Calculated properties

[DFT-r2SCAN] Sr-Ru-Ga compound SrRuGa [P4/nmm], (101) facet, 15.1 Å thick film: electronic density of states near the Fermi level (within about 0.2 eV) = 0.511 states/eV per atom
[DFT-r2SCAN] MoGeSi [P4/mmm], (110) facet, 4.6 Å thick film: electronic density of states near the Fermi level (within about 0.2 eV) = 0.682 states/eV per atom
[DFT-HSE06] BaSbAs [P3m1], (11-20) surface, 12.0 Å film: electronic density of states near the Fermi level (within about 0.2 eV) = 0.243 states/eV per atom
[DFT-r2SCAN] La-Rh-Al compound LaRhAl₂ [Cmcm], (001) facet, 10.9 Å thick film: electronic density of states near the Fermi level (within about 0.2 eV) = 0.612 states/eV per atom
[SG4] Co-Au-Cu-Sn compound CoAuCu₄Sn₆ [C2/m], (100) facet, 12.5 Å thick film: electronic density of states near the Fermi level (within about 0.2 eV) = 0.566 states/eV per atom
[HSE12s] Zr₂Ru₃PdSi₃ (zirconium ruthenium palladium silicide) [Amm2], (010) facet, 10.9 Å thick film: electronic density of states near the Fermi level (within about 0.2 eV) = 0.472 states/eV per atom
[DFT-r2SCAN] ZrNiAl [P-62m], (10-10) surface, 11.8 Å film: electronic density of states near the Fermi level (within about 0.2 eV) = 0.619 states/eV per atom
[HISS] La₄SnSe₃ (lanthanum tin selenide) [I4/mmm], (100) facet, 6.1 Å thick film: electronic density of states near the Fermi level (within about 0.2 eV) = 0.419 states/eV per atom
[DFT-r2SCAN] Ti2Nb2C3N [R-3m], (11-20) surface, 6.2 Å film: electronic density of states near the Fermi level (within about 0.2 eV) = 0.456 states/eV per atom
[BEEF-vdW] Ti-Co compound Ti₂Co [I4/mmm], (110) facet, 10.4 Å thick film: electronic density of states near the Fermi level (within about 0.2 eV) = 1.061 states/eV per atom, near-E_F spin polarization = 9.97 %, maximum local spin moment = 0.511 Bohr magnetons
[WC] HfTe₄ (hafnium telluride) [P4/mcc]: electronic density of states near the Fermi level (within about 0.2 eV) = 0.237 states/eV per atom
[DFT (LDA)] YTe₂ (yttrium telluride), (100) surface slab, approximately 11 Å thick, with Se on the outermost Te sites (remark: doubtful): electronic density of states near the Fermi level (within about 0.2 eV) = 0.389 states/eV per atom
[HSEsol] Mg-La-Cu-Al compound MgLaCu₂Al [I4̄m2], (100) facet, 8.3 Å thick film (remark: doubtful): electronic density of states near the Fermi level (within about 0.2 eV) = 0.646 states/eV per atom
[HISS] HfCoSi (hafnium cobalt silicide) [I4/mmm]: electronic density of states near the Fermi level (within about 0.2 eV) = 0.403 states/eV per atom
[DFT-r2SCAN] ThFe₂Ge₂ (thorium iron germanide) [I4/mmm], (101) facet, 11.3 Å thick film: electronic density of states near the Fermi level (within about 0.2 eV) = 0.529 states/eV per atom, near-E_F spin polarization = -28.01 %, maximum local spin moment = 2.616 Bohr magnetons
[mBEEF] LaNiAs₂ (lanthanum nickel arsenide) [P4/nmm], (100) facet, 7.9 Å thick film: electronic density of states near the Fermi level (within about 0.2 eV) = 0.708 states/eV per atom
[PBEsol+SOC] Ti-Fe-Rh compound TiFe₂Rh, (110) surface slab, approximately 8 Å thick, with Os on the outermost Fe sites: electronic density of states near the Fermi level (within about 0.2 eV) = 0.975 states/eV per atom, maximum local spin moment = 2.629 Bohr magnetons, maximum magnitude of the site-projected orbital moment = 0.077 Bohr magnetons
[DFT-HSE06] Ni-Ag-Cu compound NiAgCu₂ [R3m]: electronic density of states near the Fermi level (within about 0.2 eV) = 0.228 states/eV per atom, near-E_F spin polarization = -2.38 %
[DFT-PBEsol] ruthenium monoboride (RuB) [I4₁md], (110) facet, 6.0 Å thick film: electronic density of states near the Fermi level (within about 0.2 eV) = 0.774 states/eV per atom
[DFT-PBEsol] Au-Zn-Al compound Au₅Zn₂Al₂ [C2/m], (001) facet, 15.5 Å thick film: electronic density of states near the Fermi level (within about 0.2 eV) = 0.250 states/eV per atom
[SOGGA] Au-Cu compound Au₅Cu₄, (001) surface slab, around 7 Å in thickness: electronic density of states near the Fermi level (within about 0.2 eV) = 0.260 states/eV per atom
[r2SCAN+SOC] Sc-Zr-Zn compound Sc₂Zr₃Zn₂ [R3m] (remark: doubtful: the average over energy may be far from the value at the Fermi level itself, and can even change the other way): electronic density of states near the Fermi level (within about 0.2 eV) = 0.509 states/eV per atom
[r2SCAN+SOC] Ti₂RhC (titanium rhodium carbide) [R3̄m], (112̄0) facet, 5.9 Å thick film: electronic density of states near the Fermi level (within about 0.2 eV) = 0.544 states/eV per atom
[DFT-PBEsol] Ti3Pd2 [P4/mmm], (101) surface, 8.4 Å film: electronic density of states near the Fermi level (within about 0.2 eV) = 1.255 states/eV per atom, near-E_F spin polarization = 11.66 %, maximum local spin moment = 0.960 Bohr magnetons